α-cristobalite SiO2(101) with 4.9 single silanols per nm², F atom (bonded to Si; accepting an H bond from O; one of 2 alike) of intact adsorbed SiF2, coverage 0.61 per nm² / r2SCAN ΔSCF on r2SCAN+rVV10 geometries (remark: not checked against measurements; at best metastable, as a reacted form is lower) / F 1s core-level shift (CLS) from the line of F bound to Si in gas-phase SiF₂: -1.46 eV / initial-state contribution to the F 1s core-level shift relative to F bonded to Si in gas-phase SiF₂: -0.42 eV / core-hole screening part of the F 1s CLS relative to F bonded to Si in an isolated SiF₂ molecule: -1.04 eV
polar o-HfO₂ with 6.25% of the cations replaced by B and 1.56% of the O sites left vacant as compensation, stress-free, Hf₃₀B₂O₆₃ SQS supercell, one configuration / PBEsol (remark: not checked against measurements) / VRH bulk modulus: 198 GPa / modulus of rigidity (Hill average): 96 GPa
InGaZnO₄ with an amorphous structure, Zn atom (bonded to 4 O; 2.72 Å from the defect) at an O vacancy holding one H (charge -1; as H on metal; the missing O was bonded to 1 In, 1 Ga and 1 Zn; nearest metals Ga at 1.8 Å, Zn at 2.1 Å, In at 2.6 Å, Zn at 2.7 Å and Zn at 3.3 Å) / HSE06 on r2SCAN geometries (remark: such values missed their lab check; a learned potential made the glass; it may ionize in a larger cell; metals trap two of the electrons, and in HSE06 such forms are almost never as stable as charge +1; includes a lasting rearrangement of the glass; the sign means little, as η is near 1) / ⁶⁷Zn NMR quadrupolar coupling parameter C_Q: -19.9 MHz
gaseous TiOCl, name: chlorooxotitanium / PBE0-D3(BJ)//ωB97X-D3(BJ) (remark: not checked against measurements) / IE_v: 8.69 eV / adiabatic ionization energy: 8.06 eV / EA_v: 1.46 eV / EA_ad: 1.56 eV / VDE (anion): 1.65 eV
isolated Rh adatom on the bare AlN(101̄0) surface / r2SCAN+rVV10 / shortest distance to an N atom at the transition state of the lowest-barrier hop: 2.03 angstrom / zTS − z_top(clean) for the lowest-barrier hop: 1.90 angstrom / Bader partial charge at the lowest-barrier hop's transition state: -0.26 e / abs(ms) of the adatom from Hirshfeld partitioning, saddle point of the lowest-barrier hop: 0.99 Bohr magnetons
Ge (Fd-3m) with Sb on 3.12% of the Ge sites (1.4×10²¹ cm⁻³), periodic array of neutral dopants, at the undoped r2SCAN lattice, no spin-orbit coupling, conduction band edge taken at L / TASK on r2SCAN geometries (remark: not checked against measurements) / impurity scattering potential for electrons (rms matrix element times cell volume) at q = 1.11 Å⁻¹ and 0.03 eV from the conduction band edge: 15 eV Å³
gas-phase bond fission of HfClBr₂ yielding HfBr₂ + Cl / ωB97M-V//ωB97X-D3(BJ) (remark: not checked against measurements; spin-contaminated) / dissociation energy at 0 K: 5.05 eV
a single Ru adatom on Cu(100) with Ir in a quarter of its top layer / RPBE (remark: the same calculation in r2SCAN+rVV10 missed its lab check on metal adatoms; the adatom is metastable, as it's lower once it enters or rearranges the surface; the added element's arrangement is assumed) / adsorption energy relative to the free atom (negative = bound): -3.992 eV
gas-phase reaction ReCp(C2Me2)(CO)2 → ReCp(C2Me2)(CO) + CO, C2Me2: 2-butyne / a collision-limit estimate on CCSD(T)//PBE0-D3(BJ) (remark: not checked against measurements) / log10 of an upper bound on the high-pressure rate constant in s⁻¹ at 200 °C: 4.0 / log10 of an upper bound on the high-pressure rate constant in s⁻¹ at 300 °C: 6.6 / log10 of an upper bound on the high-pressure rate constant in s⁻¹ at 400 °C: 8.3
H atom transfer from adsorbed CH₃OH to the Al-terminated Al₃Ti(110) surface, leaving CH₂OH* / harmonic transition-state theory on rev-vdW-DF2 (remark: this method missed its lab check on barriers) / base-10 logarithm of the forward reaction rate constant in s⁻¹ at 200 °C: -4.1 / base-10 logarithm of the forward reaction rate constant in s⁻¹ at 300 °C: -1.3 / base-10 logarithm of the forward reaction rate constant in s⁻¹ at 400 °C: 0.8 / log10 of the reaction probability per incident gas molecule at 300 °C: -11.6
gaseous RhO2⁻, singlet, anion of: rhodium dioxide / ωB97X-D3(BJ) / charge on the Rh atom from Hirshfeld population analysis (HPA): -0.01 e / per-atom O Hirshfeld charge: -0.49 e
zincblende Si₀.₅Ge₀.₅, Fe interstitial defect, an ordered alloy, charge +1, spin 3/2, about C3v symmetry, nucleus: Ge with 4 Si at 2.38 to 2.40 Å, 4.89 Å from the atom with the most spin / HSE06 / local spin population from Voronoi analysis: 0.019 electrons / spin-up minus spin-down s occupation in the atom's PAW sphere: 0.002 electrons / Np↑ − Np↓ in the atom's PAW sphere: 0.013 electrons